Computed values

When the reaction MoHO2Br* + H* → MoO2Br* + H2* on Mo(110) is calculated with harmonic transition-state theory on rev-vdW-DF2 (remark: this method missed its lab check on barriers), the log10 of the forward rate constant in s⁻¹ (200 °C, per site at unit coverages) is 1.5, the log10 of the forward rate constant in s⁻¹ (300 °C, per site at unit coverages) is 3.7, the log10 of the forward rate constant in s⁻¹ (400 °C, per site at unit coverages) is 5.2 and the log10 of the backward rate constant in s⁻¹ (300 °C, per site at unit coverages) is 10.3.

We ran r²SCAN + a Boltzmann size-effect model on ZrIr (Cmcm) (monocrystalline with (111) top facet, current flow in the plane of that facet and normal to [10$\bar{1}$], zero surface specularity) (remark: not checked against measurements; its bulk resistivity comes from a calculation that missed its lab check) and found that its square-wire resistivity at 295 K (5 nm wide) is 156 μΩ cm, its square-wire resistivity at 295 K (10 nm wide) is 99.2 μΩ cm and its square-wire resistivity at 295 K (20 nm wide) is 70.0 μΩ cm.

When an O atom (bonded to 2 Ga and 2 Zn; to 1 In, 2 Ga and 1 Zn without the defect; 3.28 Å from the defect) at interstitial H (charge -1; as H on metal; nearest metals In at 1.8 Å, Ga at 2.7 Å, Zn at 2.8 Å, Ga at 3.1 Å and In at 3.3 Å) in amorphous InGaZnO4 of low density (4.75 g/cm³) is calculated with LAK on r²SCAN geometries (remark: such values missed their lab check; a learned potential made the glass; usually not the lowest form at this charge; the sign means little, as η is near 1), the quadrupole coupling C_Q of ¹⁷O is 3.02 MHz.

We ran B2GP-PLYP-D3(BJ)//ωB97X-D3(BJ) on Cl atom loss on electron ionization of gaseous SnCl$_{3}$(OCH$_{2}$CF$_{3}$) leaving a rearranged SnCl$_{2}$(OCH$_{2}$CF$_{3}$)⁺ cation and 2 free electrons (remark: not checked against measurements) and found that its thermochemical threshold energy at 0 K is 11.69 eV.

We ran r2SCAN on an O atom (bonded to 1 Ga and 3 Zn; to 4 Zn without the defect; 2.68 Å from the defect) at an O vacancy holding one H (charge -1; as H on metal; the missing O was bonded to 1 Ga and 3 Zn; nearest metals Ga at 1.5 Å, Zn at 1.7 Å, Zn at 1.8 Å, Zn at 2.0 Å and Ga at 3.3 Å) in amorphous Ga-Zn oxide (Ga:Zn = 1:1) (remark: not checked against measurements; a learned potential made the glass; metals trap two of the electrons, and in HSE06 such forms are almost never as stable as charge +1; without the cell's charged background, about 0.2 eV higher per unit of positive charge; with the core hole its sign may differ) and found that its initial-state O 1s binding-energy shift (relative to its element's mean in the defect-free film) is -0.28 eV and its initial-state O 1s binding-energy shift (relative to the same atom without the defect) is -0.07 eV.

We ran harmonic transition-state theory on RPBE//rev-vdW-DF2 on the dissociation of adsorbed H$_{2}$O into adsorbed OH and H on F-precovered Ir(111) (13.6 F atoms per nm²) (slab cell with a surface area of 1.03 nm²) and found that its log10 of the forward rate constant in s⁻¹ (200 °C) is -6.0, its log10 of the forward rate constant in s⁻¹ (300 °C) is -2.7, its log10 of the forward rate constant in s⁻¹ (400 °C) is -0.3 and its log10 of the backward rate constant in s⁻¹ (300 °C, per site at unit coverages) is 9.3.

We ran ωB97M-V//r²SCAN+rVV10 on octafluorocyclobutane adsorbed on bare α-Al2O3(0001) (not dissociated, surface concentration 0.73E14 cm-2) (remark: not checked against measurements) and found that its adsorption energy (negative if bound) is -0.67 eV.

When an O atom (bonded to 3 Ga and 1 Zn; 2.62 Å from the defect) at interstitial H (charge -1; as H on metal; nearest metals Ga at 1.7 Å, Ga at 2.0 Å, Ga at 2.2 Å, Ga at 2.7 Å and Ga at 2.9 Å) in amorphous Ga-Zn oxide (Ga:Zn = 5:1) is calculated with HSE06 on r²SCAN geometries (remark: such values missed their lab check; a learned potential made the glass; usually not the lowest form at this charge), the quadrupole coupling C_Q of ¹⁷O is -1.54 MHz.

When the gas-phase ion-pair formation e⁻ + MoCp(CO)(NO) → MoCp(CO)⁺ + NO⁻ + e⁻ is calculated with PBE0-D3(BJ)//ωB97X-D3(BJ) (remark: not checked against measurements), the thermochemical threshold energy at 0 K is 9.54 eV.

When Sr-doped, O-deficient tetragonal ZrO$_{2}$ (P42/nmc) with Sr on 9.38% of cation sites and compensating vacancies on 4.69% of O sites (σ = 0, single SQS configuration, Zr$_{29}$Sr$_{3}$O$_{61}$) is calculated with r²SCAN+rVV10 (remark: the tetragonal cell is distorted, and is tetragonal only on average; the cell is held, and may deform if free; nearer to cubic than to tetragonal), the mean Born effective charge of Sr is 2.59 e, the mean Born effective charge of Zr is 5.35 e and the mean Born effective charge of O is -2.67 e.

When H_i defect in amorphous In-Ga-Zn oxide, cation ratio In:Ga:Zn = 1:3:6 (averaged over sites, E$_{F}$ = CBM, ½H$_{2}$ reference) is calculated with HSE06 (relaxed in HSE06) (remark: a learned potential made the glass; not checked against measurements; some of its traps are shallow in r2SCAN, and may ionise in a larger cell), the formation energy (charge -1) is 0.37 eV.

When one CO2 molecule in Si$_{28}$B$_{6}$P$_{4}$O$_{75}$ glass (a borophosphosilicate with Si, B and P in the atomic proportions 14:3:2) (guest stationary in the most stable position of one cell, its centre 2.8 Å from the nearest atom of the empty glass, nearest guest–host pair C–O at 2.82 Å) is calculated with r²SCAN+rVV10 (remark: the glass is a bond-switching model), the harmonic wavenumber of the guest with the glass held still (highest mode) is 2410 cm-1, the harmonic wavenumber of the guest with the glass held still (2nd highest mode) is 1350 cm-1, the harmonic wavenumber of the guest with the glass held still (3rd highest mode) is 640 cm-1, the harmonic wavenumber of the guest with the glass held still (4th highest mode) is 630 cm-1, the harmonic wavenumber of the guest with the glass held still (5th highest mode) is 130 cm-1 and the harmonic wavenumber of the guest with the glass held still (6th highest mode) is 120 cm-1.

When a Pca2_1 ZrO$_{2}$ (111) slab in vacuum (5 cation layers) ([001] polar axis, 1×2 in-plane supercell, 1 extra O²⁻ on the positive surface and 1 missing from the negative surface per 92 Å²) is calculated with r²SCAN+rVV10 (remark: not checked against measurements), the surface energy (mean of both faces) is 1.51 J/m2, the energy relative to the bulk monoclinic (P21/c) phase is 467.2 meV per cation, the energy of the crystal that it was cut from relative to the bulk monoclinic (P21/c) phase is 34.8 meV per cation, the energy change from the bare film (per pair of charges put on the faces, negative if favorable) is -0.856 eV, the vacuum level at the polarization's positive face minus that at its negative face is 0.29 eV and the change in ionisation energy from the bare film (from the bulk band edge, mean of both faces) is -0.20 eV.

We ran scalar-relativistic r²SCAN on a two-atom system of uncharged Ar and Sc in free space (most stable electronic state found, E = 0 for the dissociated atoms) (remark: not checked against measurements) and found that its interaction energy (0.2 Å apart) is 7387.6 eV, its interaction energy (0.25 Å apart) is 4763.2 eV, its interaction energy (0.3 Å apart) is 3162.9 eV, its interaction energy (0.35 Å apart) is 2165.6 eV, its interaction energy (0.4 Å apart) is 1540.3 eV and its interaction energy (0.45 Å apart) is 1130.7 eV.

When a shorted capacitor of polar (Pca21) Hf0.5Zr0.5O2 (001) between Rh(111) electrodes (8 cation planes thick, ordered alloy, fcc Rh strained to fit the film, abrupt single-domain model, polarization counted from cubic fluorite) is calculated with r²SCAN+rVV10 (remark: not checked against measurements), the mean out-of-plane polar cation-anion offset in the bulk is 0.29 Å.

We ran r²SCAN with HSE06 band edges + a hydrogenic model with r²SCAN's band mass on the point defect B$_{O}$ in bixbyite In$_{2}$O$_{3}$ (remark: the host's gap may be too narrow; the carriers probably lie mostly on the host's atoms) and found that its transition level above valence band (+3/+2) is 2.38 eV and its transition level below conduction band (+3/+2) is 0.23 eV.

We ran r2SCAN on the Σ11 (113)[1-10] symmetric tilt grain boundary in rock-salt TaC (remark: not checked against measurements) and found that its grain boundary energy is 1.977 J/m² and its excess volume per area is 0.10 Å.

When the transition state in the aqueous cleavage of the As-O bond of As(OH)2-OAs(OH)2 (a cluster model of the native oxide of a III-V compound of As) by HF (3 further explicit waters, etchant at 1 mol/L, direct path with no adduct; at this point: As-F forms, As-O breaks and 4 H transfers) is calculated with ωB97M-V/SMD//B3LYP-D4, the As-O Wiberg bond order (bond to the leaving group) is 0.63, the intrinsic atomic orbital charge on the central As is 1.34 e, the intrinsic atomic orbital charge on the leaving O is -0.89 e and the As-F Wiberg bond order (forming bond) is 0.24.

We ran ωB97M-V/SMD//B3LYP-D4 with no outer waters on ScF$_{4}$(H$_{2}$O)$_{2}$⁻ (aq) (octahedral, spin multiplicity 1) and found that its HOMO energy is -11.792 eV, its LUMO energy (may be a diffuse state) is 0.689 eV, its continuum solvation energy is -372.6 kJ/mol and its dipole moment (about the center of mass) is 14.09 D.

We ran B2GP-PLYP-D3(BJ)//ωB97X-D3(BJ) on the gas-phase electron-impact dissociative ionization TaCl$_{5}$(PH$_{3}$) + e⁻ → PH$_{3}$⁺ + TaCl$_{5}$ + 2e⁻ (remark: not checked against measurements) and found that its thermochemical threshold energy at 0 K is 10.45 eV.

When V_O in the a-Al$_{2}$O$_{3}$/Mo(110) stack (two Mo(110) electrodes, O excess of 6.2 nm⁻²) (within the amorphous Al$_{2}$O$_{3}$ layer, d = 6.0 Å from the electrode's outermost plane, interface 1, 3 Al neighbours, 8.9×10¹³ cm^-2) is calculated with LAK (remark: one site in one model), the charge state at the electrode's Fermi level is 2 e.

When a single Ru adatom on Co(0001) with Ta in a quarter of its top layer is calculated with r²SCAN+rVV10 (remark: not checked against measurements; the added element's arrangement is assumed), the hopping diffusion barrier in the easiest direction is 0.547 eV and the barrier for exchange with a surface atom is 1.011 eV.

We ran transition-state theory on r²SCAN+rVV10 on butylphosphonic acid adsorbed on amorphous TiO$_{2}$ with 4.1×10¹⁴ OH/cm² (10 Pa gas pressure, 1.46 nm² cell) (remark: not checked against measurements; one patch of a glass that a learned potential made) and found that its log10 of the equilibrium fractional coverage by the intact molecule, ignoring reactions (250 °C) is 0.0.

We ran scalar-relativistic r²SCAN on an isolated pair of neutral Cl and Tl atoms (lowest electronic state found, positive if the Tl end is positive) and found that its dipole moment (2.2 Å apart) is 2.23 D.

We ran r²SCAN-D4//PBE0-D3(BJ) on the gas-phase reaction Sc(OSiMe3)3 → Sc(OSiMe3)2 + OSiMe3 (remark: not checked against measurements) and found that its bond dissociation enthalpy at 298 K is 530.4 kJ/mol.

We ran LAK on r²SCAN geometries on SnO$_{2}$ (P42/mnm) heavily doped with Mo to 1.1×10²¹ cm⁻³ (4.17% substitution of Sn) (neutral dopants in a periodic supercell, undoped r2SCAN lattice parameters, without SOC) (remark: not checked against measurements) and found that its share of the conduction band edge on Mo is 0.8 % and its spin splitting of the conduction band edge (minority minus majority) is 0.011 eV.

When decomposition of adsorbed CH$_{2}$CH to adsorbed CH$_{2}$ and adsorbed CH on the Pt(111) surface is calculated with rev-vdW-DF2 (remark: not checked against measurements), the reaction energy (each species adsorbed separately) is -0.05 eV.

When polar orthorhombic (Pca21) HfO2 with Lu on 3.12% of the cation sites and Ta on 3.12% of the cation sites (stress-free, one quasi-random Hf30LuTaO64 cell, uniform polarization reversal with the polar and spacer layers swapping roles) is calculated with r2SCAN (remark: not checked against measurements), the energy of the reversed state relative to the start, with the dopants left in place is 0.1 meV per formula unit and the spontaneous polarization (half the charge switched along c) is 51.9 μC/cm².

We ran rev-vdW-DF2 on a vacancy of Se beside a vacancy of Se across the layer in free-standing monolayer GeSe (puckered) (remark: the same atoms are lower as another defect; not checked against measurements) and found that its binding energy (positive if they attract) (between neutral defects) is 0.78 eV.

We ran r²SCAN+rVV10//rev-vdW-DF2 on the reaction Al(CH3CH(CH2)CH3)(EtCp)* → Al(EtCp)* + CH3CH(CH2)CH3* on Al/Co-terminated CoAl(110) (remark: this method puts whole depositions too far uphill; the program warned about an electronic state; the slab's lower magnetic state isn't used) and found that its reaction energy (each species adsorbed separately) is 0.21 eV.

When vacancy-assisted diffusion of substitutional tin on tungsten sites in W (Im$\bar{3}$m) (path: the lowest for long-range travel) is calculated with RPBE (remark: the same calculation in PBEsol missed its lab check), the lowest principal value of the saddle's elastic dipole less the ground state's orientation average (positive if it expands the crystal) is -2.8 eV, the middle principal value of the saddle's elastic dipole less the ground state's orientation average (positive if it expands the crystal) is 1.8 eV and the highest principal value of the saddle's elastic dipole less the ground state's orientation average (positive if it expands the crystal) is 6.3 eV.

We ran RPBE ΔSCF on r²SCAN+rVV10 geometries on a Cl atom (bonded to Si and Co of the surface) of reacted InCl3 (split into Cl2In (on Co and Si) and Cl (on Co and Si)) on clean Si-Co-Si trilayer-terminated CoSi$_{2}$(111) (areal coverage of 0.91 per square nanometer) (remark: its lab check passed, but had no case like this; other products may be lower) and found that its core-level Cl 2p3/2 binding energy (from the Fermi level, calibrated to one measured line) is 198.81 eV.